Simulation summary

compound & symmetry & case & theory & result \\
\hline
cubic HfN (hafnium mononitride) & Fm-3m, cubic & migration of the F interstitial, highest saddle point along the three-dimensional migration path, F adjacent to 2 Hf and 2 N & DFT-r2SCAN & vibrational energy ħω of F in the fixed host (lower of two modes across the path) 68 meV; vibrational energy ħω of F in the fixed host (higher of two modes across the path) 88 meV \\
TaSi2 & P6222 & interstitial F, another low site, F next to 2 Si and 1 Ta, 1.16 Å from the nearest ideal Si site & DFT-r2SCAN & vibrational energy ħω of F in the fixed host (lowest of three modes) 29 meV; vibrational energy ħω of F in the fixed host (middle of three modes) 40 meV; vibrational energy ħω of F in the fixed host (highest of three modes) 54 meV \\
cubic Al3Sc (scandium trialuminide) & Pm-3m, cubic & F interstitial (F_i), F at its preferred site, with 3 Al and 1 Sc in its coordination shell & DFT-r2SCAN & vibrational energy ħω of F in the fixed host (lowest of three modes) 33 meV; vibrational energy ħω of F in the fixed host (middle of three modes) 33 meV; vibrational energy ħω of F in the fixed host (highest of three modes) 37 meV \\
tetragonal TiAl3 (titanium trialuminide) & I4/mmm, tetragonal & F interstitial (F_i), F at its preferred site, with 2 Al and 1 Ti in its coordination shell & DFT-r2SCAN & vibrational energy ħω of F in the fixed host (lowest of three modes) 20 meV; vibrational energy ħω of F in the fixed host (middle of three modes) 47 meV; vibrational energy ħω of F in the fixed host (highest of three modes) 59 meV \\